Simulation summary

| Crystal | Symmetry | Case | Functional | Remark | Result | measured |
|---|---|---|---|---|---|---|
| ZrCrN2(110) surface | P4/mmm | t_film = 6.6 Å | PBEsol | - | density of states within about 0.2 eV of the Fermi level 0.299 states/eV per atom; spin polarisation near the Fermi level 21.69 %; largest spin moment on one atom 2.523 μB | - |
| ordered BiSbSe0.5Te2.5 | Pm | nanosheet, 1 monolayer | HSE06@PBE | doubtful | electron affinity 4.23 eV | - |
| YB2C2 | P4/mbm | - | PBE | - | density of states within about 0.4 eV of the Fermi level 0.165 states/eV per atom | - |
| Hf2NbS2Te4 | P3m1 | - | PBE+D3(BJ) | - | lattice constant a 3.683 Å; lattice constant c 19.13 Å | - |
| tantalum diphosphide(100) surface | C2/m | t_film = 15.4 Å | LDA | - | calculated band gap 0.00 eV | - |
| scheelite zirconium orthogermanate | - | neutral Zr vacancy defect (v_Zr), 24-atom host supercell | LDA | doubtful | net spin moment of the cell 4 μB; largest spin moment on one atom 0.687 μB | - |
| β-trisilicon tetranitride(0001) surface | - | t_film = 5.8 Å | LDA | - | electron affinity 4.18 eV | Si3N4 (amorphous): electron affinity 2.1 eV |
| NiMgF4(100) surface | Cmmm | t_film = 9.9 Å | PBEsol | doubtful: it includes the strain energy of another functional's geometry | surface energy 0.72 J/m2 | - |
| ZnBeHgCdS4 | Cm | - | PBE | - | volume 21.5 Å³/atom | - |
| matlockite PbFCl(100) surface | P4/nmm | t_film = 8.0 Å | LDA | - | mean distance to the nearest neighbour 2.505 Å; distance between the film's outermost nuclei 6.100 Å; shortest distance between two atoms 2.279 Å | - |
| WTiO4(100) surface | I-4m2 | t_film = 3.9 Å | AM05 | doubtful: it includes the strain energy of another functional's geometry | surface energy 0.84 J/m2 | - |
| Ga3PAs2 | P3m1 | Se at the P position (Se_P) (site 1 of 2), 1 in every 6 substituted | PBEsol+D3(BJ) | - | calculated widest gap near the Fermi level 0.399 eV; calculated gap between filled and empty levels 0.000 eV | - |
| NbTiGe4 | F222 | - | PBEsol | - | density of states within about 0.2 eV of the Fermi level 0.331 states/eV per atom | - |
| AlCrMo(110) surface | I4mm | t_film = 8.8 Å | r²SCAN | doubtful | density of states within about 0.2 eV of the Fermi level 0.644 states/eV per atom | - |
| SnMnCu2 | Ama2 | - | PBEsol | not the ground state | magnetic moment 0.64 μB/atom | SnMnCu2 (Fm-3m): saturation moment per atom 1.02 μB (printed as average moment per Mn atom) |
| Pb3BrCl5 | - | nanosheet | PBE | - | electron affinity 4.27 eV | - |
| BiSb3Te6 | Pm | nanosheet, 1 monolayer | PBE+D3(BJ) | - | electron affinity 4.22 eV | - |
| rutile hafnium(IV) oxide(100) surface | - | t_film = 7.2 Å | LDA | - | electron affinity 4.06 eV | HfO2 (phase not stated): electron affinity 2.5 eV |
| low kalsilite (AlKSiO4) | - | In at the Si position (In_Si), 1 in every 6 substituted | PBEsol | - | substitution energy 7.88 eV | - |
| TiGeSi(110) surface | F222 | t_film = 8.5 Å | LDA | doubtful: it includes the strain energy of another functional's geometry | surface energy 2.18 J/m2 | - |
| ordered Ge0.5Si3Sn0.5C3 | Cm | neutral Si vacancy defect (v_Si) (site 3 of 6), 42-atom host supercell | PBE | - | mean outward shift of the defect site's first shell of neighbours 0.364 Å; largest shift of a host atom 0.433 Å | - |
| ordered Sc0.6Al0.4N(100) surface | C2/m | t_film = 8.8 Å | PBEsol | - | electron affinity 3.07 eV | - |
| ordered BiSb3Se2.5S0.5Te3 | Pm | - | PBE+D3(BJ) | - | hole mass (harmonic mean over directions) 0.154 m_e; energy of mixing from BiSb3Se3Te3 and BiSb3S3Te3 in the R3m structure 3.054 meV/atom | - |
| GeSiCSn | P3m1 | - | PBE | - | formation energy 0.39 eV/atom | - |
| ordered AlP0.25As0.5Sb0.25(11-20) surface | P3m1 | t_film = 8.2 Å | PBE0@PBE | - | calculated band gap 2.63 eV | - |
| D03-ordered CoFe3(110) surface | - | t_film = 4.0 Å | r²SCAN+rVV10 | - | calculated band gap 0.00 eV | - |
| ordered Mg0.75Zn0.25O | Pm-3m | - | SevenNet-0 (machine-learned potential) | - | highest zone-centre vibration of the computed cell 467.5 cm⁻¹; energy of mixing from ZnO and MgO in the Fm-3m structure -7.189 meV/atom | - |
| ε-zirconium(II) hydride | I4/mmm | neutral H self-interstitial (H_i), H-rich case, periodic cell with 24 atoms | optB86b-vdW | doubtful: it includes the strain energy of another functional's geometry | formation energy 0.40 eV | - |
| Co3Ir2(001) surface | Immm | t_film = 19.4 Å | r²SCAN | - | magnetic moment 1.36 μB/atom | - |
| ordered RuGe0.5Si0.5 | P21 | - | PBE | - | lattice constant a 4.807 Å; lattice constant b 4.816 Å; lattice constant c 4.825 Å; density 9.006 g/cm³; mean distance to the nearest neighbour 2.427 Å; β of the conventional cell 91.05 ° | - |
| NiFeB2(100) surface | Pmn21 | t_film = 7.7 Å | RPBE | doubtful | work function 4.94 eV | - |
| ScInN2 | P4/mmm | - | SCAN | doubtful | hole mass (harmonic mean over directions) 0.517 m_e | - |